Formula & Space group & System & Theory & Remark & (0/+) defect level above the top of the valence band [eV] & (-/0) defect level above the top of the valence band [eV] \\
\hline
Ga7AlAs8 & F-43m & interstitial P, an ordered alloy & G0W0@r2SCAN + r2SCAN relaxation energies & a lower state may be missing; spin-orbit coupling matters here, and is left out; a charge may not be stable; not converged with the cell's size; not checked against measurements & 0.90 & 0.93 \\